With r²SCAN, we obtain for the (100) surface plane of PtRh₂Ru in No. 119 (t_film = 3.8 Å) a work function φ of 5.31 eV.

With GGA-PBEsol, we obtain for the (100) surface plane of Pb₄S₂SeTe in No. 12 (t_film = 14.0 Å) a surface energy γ of 0.49 J/m^2.